First-principles data

At the HSE06 level, Sn on Ga's site near the interface of amorphous Al2O3 on amorphous InGa3Zn2O8 (0.7 Å into the amorphous InGa3Zn2O8 from interface 1) (remark: one site in one model; shallow levels aren't counted; includes a wider rearrangement of the stack) shows a stable charge state at the VBM of amorphous InGa3Zn2O8 of 1 e and a q at E_F = E_CBM of amorphous InGa3Zn2O8 of -1 e.

According to HISS, an O vacancy decorated with H and F near the interface of amorphous HfO2 on amorphous InGa3Zn2O8 (0.7 Å from interface 1 on the amorphous InGa3Zn2O8 side) (remark: one site in one model; shallow levels aren't counted; the passivant doesn't stay bonded at the defect) has a stable charge state at the VBM of amorphous InGa3Zn2O8 of 2 e and a q at E_F = E_CBM of amorphous InGa3Zn2O8 of 0.00 e.